Computed values

compound; space group; method; remark; result
MgPb2SnS4; C2/m; DFT (r2SCAN); -; hole mass (harmonic mean over directions) 0.265 m_e
Mg3Ge2CN6; C2/m; DFT (LDA); -; "hole mass (harmonic mean over directions) 0.945 m_e; highest zone-centre vibration of the computed cell 2019 cm⁻¹"
PbZnSeTe; Cc; DFT (r2SCAN); doubtful: this method may have relaxed the cell to another structure than the given one; "hole mass (harmonic mean over directions) 0.492 m_e; shear modulus (Hill average) 10.73 GPa; Young's modulus (Hill average) 28.79 GPa"
Rb2CaMgAs2; P-4m2; DFT (LDA); doubtful; hole mass (harmonic mean over directions) 1.683 m_e
Sr2HfSe4; Pbam; AM05; -; hole mass (harmonic mean over directions) 0.464 m_e
CoIr3Sb4TeSe3; R3; DFT (r2SCAN); -; "hole mass (harmonic mean over directions) 0.422 m_e; highest zone-centre vibration of the computed cell 243.1 cm⁻¹; energy of mixing from Ir4Sb4TeSe3 and Co4Sb4TeSe3 in the R3 structure 16.16 meV/atom"
YTl2InCl6; R3; DFT (PBEsol); -; "hole mass (harmonic mean over directions) 0.926 m_e; shear modulus (Hill average) 3.80 GPa; Young's modulus (Hill average) 10.61 GPa; elastic constant C11 28.92 GPa; elastic constant C12 22.50 GPa"
Mg2Zn4S3Te3; P3m1; SG4; -; "hole mass (harmonic mean over directions) 0.342 m_e; shear modulus (Hill average) 18.62 GPa; Young's modulus (Hill average) 50.11 GPa; elastic constant C11 82.79 GPa; elastic constant C12 41.16 GPa"
RbNaCdSe2; I-4m2; EV93; -; hole mass (harmonic mean over directions) 0.696 m_e
LaZnPO; R-3m; mTASK; -; hole mass (harmonic mean over directions) 0.424 m_e
HgGa4P4Se; R3m; MS0; -; hole mass (harmonic mean over directions) 0.318 m_e
AlNbO4; F-43m; SOGGA; doubtful; hole mass (harmonic mean over directions) 2.321 m_e
AlAsSnSe; P3m1; mTASK; -; hole mass (harmonic mean over directions) 0.502 m_e
YCdInO4; R3m; DFT (r2SCAN); -; hole mass (harmonic mean over directions) 1.903 m_e
CdAl2O4; P-42m; TASK; doubtful; hole mass (harmonic mean over directions) 4.810 m_e
SnTaAsO6; P312; DFT (PBEsol); -; hole mass (harmonic mean over directions) 1.381 m_e